Within r2SCAN, Cu3Se2 deposited on AlGaSb2(110) is found to have a specific interfacial energy of -0.14 J/m2.

V2C deposited on Si(111) was studied in r2SCAN, where its specific interfacial energy equals 1.35 J/m2.

Within r2SCAN, Nb3Ir deposited on AlSb(001) is found to have a specific interfacial energy of 1.06 J/m2.

YCu5 deposited on diamond(001) was studied in r2SCAN, where its specific interfacial energy equals 3.38 J/m2.

ZrGe2 on AlP(110) was studied in r2SCAN, where its specific interfacial energy equals 0.76 J/m2.

Within r2SCAN, LaGa2 deposited on AlP(110) is found to have a specific interfacial energy of 0.51 J/m2.

Within r2SCAN, ScRh3 deposited on Si(111) is found to have a specific interfacial energy of -1.69 J/m2.

Os deposited on AlGaAs2(001) was studied in r2SCAN, where its specific interfacial energy equals 1.95 J/m2.

Within r2SCAN, PtIn2 deposited on Ge(001) is found to have a specific interfacial energy of 0.81 J/m2.

TiAl3 deposited on 6H-SiC(0001) was studied in r2SCAN, where its specific interfacial energy equals 1.56 J/m2.

ErH2 deposited on AlN(000-1) was studied in r2SCAN, where its specific interfacial energy equals 1.75 J/m2.

Within r2SCAN, Er3Si5 deposited on Si(001), with B segregated at the interface is found to have a specific interfacial energy of 0.87 J/m2.

Within r2SCAN, Ta2Si deposited on Si(001), with Al segregated at the interface is found to have a specific interfacial energy of 1.41 J/m2.

ErSb deposited on AlN(0001) was studied in r2SCAN, where its specific interfacial energy equals 1.56 J/m2.

ZrGa2 deposited on GaAs(001) was studied in r2SCAN, where its specific interfacial energy equals 0.41 J/m2.

Within r2SCAN, YIn3 on AlGaN2(0001) is found to have a specific interfacial energy of 0.49 J/m2.

Nb2Se3 on AlN(0001) was studied in r2SCAN, where its specific interfacial energy equals 1.73 J/m2.

LaB6 deposited on AlAs(110) was studied in r2SCAN, where its specific interfacial energy equals 1.43 J/m2.

Zr2Si deposited on Si(110), with Hf segregated at the interface was studied in r2SCAN, where its specific interfacial energy equals 0.38 J/m2.

Within r2SCAN, VB on InGaAs2(001) is found to have a specific interfacial energy of 2.04 J/m2.

Within r2SCAN, HfB2 deposited on GaSb(110) is found to have a specific interfacial energy of 2.05 J/m2.

Within r2SCAN, ScNi2Ga deposited on Si(110) is found to have a specific interfacial energy of -0.07 J/m2.

Within r2SCAN, RhGe deposited on GaN(10-10) is found to have a specific interfacial energy of 1.82 J/m2.

Within r2SCAN, Hf2Ga on 4H-SiC(0001) is found to have a specific interfacial energy of 0.97 J/m2.

Within r2SCAN, TaSi2 deposited on O-terminated diamond(111) is found to have a specific interfacial energy of -2.87 J/m2.

C49-TiSi2 deposited on Ge(110) was studied in r2SCAN, where its specific interfacial energy equals 1.17 J/m2.

Within r2SCAN, Pd3Sn deposited on AlAs(001) is found to have a specific interfacial energy of 0.51 J/m2.

Within r2SCAN, Ta5Si3 deposited on GaN(000-1) is found to have a specific interfacial energy of 2.25 J/m2.

Ta2Si deposited on β-Ga2O3(100) was studied in r2SCAN, where its specific interfacial energy equals -0.42 J/m2.

ZrCu5 deposited on AlGaAs2(001) was studied in r2SCAN, where its specific interfacial energy equals 0.47 J/m2.

Within r2SCAN, ScPd3 deposited on 4H-SiC(0001) is found to have a specific interfacial energy of 1.38 J/m2.

Nb2AlC on InP(001) was studied in r2SCAN, where its specific interfacial energy equals 0.16 J/m2.